DFT results

1. amorphous InGaZnO4 (cooled at 270 K/ps), O atom (neighbours Ga at 1.91 Å (which has 3 O), Zn at 1.99 Å (4 O), Zn at 2.06 Å (5 O), Zn at 2.12 Å (5 O); 2.01 Å from the defect) at an O vacancy (charge +1; the missing O was bonded to 2 In and 1 Ga; nearest metals Ga at 1.3 Å, In at 2.3 Å, In at 3.0 Å, Zn at 3.1 Å and Zn at 3.6 Å): r²SCAN (remark: a learned potential made the glass; it may ionize in a larger cell; this form is never the stable one in HSE06) site-projected s spin magnetisation (PAW sphere) 0.008 electrons, p-electron spin moment of the atom within its PAW sphere 0.061 electrons